Within r2SCAN+rVV10, a film of Bi (0001) on OsB2 (110) is found to have a work of adhesion Wad (at most 2γ_metal) of 0.72 J m-2.
Within r2SCAN+rVV10, Au(111) on V-ended VB2(0001) (aluminium diboride structure) is found to have a work of adhesion Wad (at most 2γ_metal) of 2.68 J m-2.
a film of Pt (111) on Re-ended ReB2 (0001) was studied in r2SCAN+rVV10, where its work of adhesion Wad (at most 2γ_metal) equals 4.68 J m-2.
a film of Bi (0001) on NiSi2 (111) was studied in r2SCAN+rVV10, where its work of adhesion Wad (at most 2γ_metal) equals 0.48 J m-2.
Within r2SCAN+rVV10, a film of Sb (0001) on Ru-ended RuSi (111) is found to have a work of adhesion Wad (at most 2γ_metal) of 0.43 J m-2.